Calculated properties

When NbTaN2 [P-3m1] is calculated with PET-OMat-S (machine-learned potential), the softest optical mode frequency at q = 0 (negative if unstable) is 140.4 1/cm.
We ran PET-OMat-S (machine-learned potential) on trigonal Cd1 Hg1 S1 Te1 [P3m1, #156] (ε_biax = +2% in the (0001) plane, all other strains zero) and found that its softest optical mode frequency at q = 0 (negative if unstable) is 19.95 1/cm.
We ran GGA-PBE on wurtzite InSb and found that its softest optical mode frequency at q = 0 (negative if unstable) is 30.01 1/cm.
We ran PET-OMAD-S (machine-learned potential) on monoclinic C5 Hf1 Ta2 W2 [C2/m, #12] and found that its softest optical mode frequency at q = 0 (negative if unstable) is 88.28 1/cm.
When alpha-Ti ([0001]–[1-100] shear strain: +5.4%) is calculated with r²SCAN, the softest optical mode frequency at q = 0 (negative if unstable) is 137.7 1/cm.
When Sn2GeSiO8 [P2/m] is calculated with r2SCAN+D3(BJ), the softest optical mode frequency at q = 0 (negative if unstable) is 134.4 1/cm.
When rutile SnO2 [P4_2/mnm, #136] ([100]–[001] shear strain: +0.75%) is calculated with PBE+SOC, the softest optical mode frequency at q = 0 (negative if unstable) is 109.4 1/cm.
We ran EAM (force field) on tetragonal Co1 Cu1 Ni1 [I4mm, #107] and found that its softest optical mode frequency at q = 0 (negative if unstable) is 165.8 1/cm.
We ran PET-MAD-S 1.6 (machine-learned potential) on InGaPAs [P-4m2] (-0.75% biaxial strain in the (001) plane) and found that its softest optical mode frequency at q = 0 (negative if unstable) is 50.61 1/cm.
We ran GGA-PBEsol on rhombohedral ordered Ta0.5Nb0.5C [R-3m, #166] (ε = +2.25% along [0001], all other strain components zero) and found that its softest optical mode frequency at q = 0 (negative if unstable) is 89.53 1/cm.
When rhombohedral ordered GaTe0.5Se0.5 [R3m, #160] (P = 3 GPa) is calculated with MACE-MPA-0+D3(BJ) (machine-learned potential), the softest optical mode frequency at q = 0 (negative if unstable) is 53.12 1/cm.
When TiNb3Li4 [Im-3m] (-3% biaxial strain in the (111) plane) is calculated with r²SCAN, the softest optical mode frequency at q = 0 (negative if unstable) is 22.30 1/cm.
When a 2D form of S2 Sn1 (+4.5% in-plane biaxial strain) is calculated with LDA, the softest optical mode frequency at q = 0 (negative if unstable) is 189.9 1/cm.
When CdI2-type SnSe2 is calculated with PBE+D3, the softest optical mode frequency at q = 0 (negative if unstable) is 119.8 1/cm.
We ran r2SCAN+rVV10 on rhombohedral Bi2 Ge1 Te4 [R-3m, #166] (under biaxial strain of -3% in the (0001) plane) and found that its softest optical mode frequency at q = 0 (negative if unstable) is 30.09 1/cm.
We ran PET-OMat-S (machine-learned potential) on orthorhombic ordered Ge0.5Si0.5O2 [Cmmm, #65] and found that its softest optical mode frequency at q = 0 (negative if unstable) is 143.3 1/cm.
We ran LDA on hexagonal NiS (under biaxial strain of +1.2% in the (0001) plane) and found that its softest optical mode frequency at q = 0 (negative if unstable) is 68.96 1/cm.
We ran GGA-PBEsol on CuPt-ordered Ga0.5Al0.5As (P = 1 GPa) and found that its softest optical mode frequency at q = 0 (negative if unstable) is 61.48 1/cm.
We ran PET-MAD-S 1.6 (machine-learned potential) on hexagonal Na1 Nb1 S2 [P6_3/mmc, #194] (ε_biax = -3.6% in the (10-10) plane, all other strains zero) and found that its softest optical mode frequency at q = 0 (negative if unstable) is 67.39 1/cm.
We ran EAM (force field) on tetragonal Co3 Cu1 [P4/mmm, #123] and found that its softest optical mode frequency at q = 0 (negative if unstable) is 137.6 1/cm.
When Ta5VN6 [Cm] is calculated with PET-OMAD-S (machine-learned potential), the softest optical mode frequency at q = 0 (negative if unstable) is 153.5 1/cm.
We ran LDA on orthorhombic Br1 In1 [Cmcm, #63] (-1% strain applied along the [100] axis) and found that its softest optical mode frequency at q = 0 (negative if unstable) is 24.60 1/cm.
When cubic Al2 Li1 Pd1 [Fm-3m, #225] is calculated with revPBE, the softest optical mode frequency at q = 0 (negative if unstable) is 178.6 1/cm.
We ran PET-OMAD-S (machine-learned potential) on orthorhombic In2 N7 Sc5 [Immm, #71] and found that its softest optical mode frequency at q = 0 (negative if unstable) is 93.11 1/cm.